DFT results

Crystal  Space group  Case  Theory  γ$_{surf}$ [J/m^2]
orthorhombic NiGe  Pnma  (001) surface, 5.7 Å film  PET-OMAD-S (machine-learned potential)  1.44
NbAsP  C2/m  (100) facet, 4.0 Å film  PBE  1.33
tantala  Cmmm  (010) facet, 13.1 Å film  SevenNet-0 (machine-learned potential)  0.61
CrCo  P4/mmm  (110) surface, 3.5 Å film  MEAM (force field)  1.89
CV2  Pbcn  (010) surface, 11.5 Å film  PBE  3.36
HfTiGe2Si2  F222  (110) surface, 6.5 Å film  PET-OMat-S (machine-learned potential)  1.43
L11 NiCu  -  (11$\bar{2}$0) facet, 7.4 Å film  PET-OMat-S (machine-learned potential)  2.15
RePtS$_2$Te$_2$  Imm2  (110) facet, 15.3 Å film  PBEsol  0.45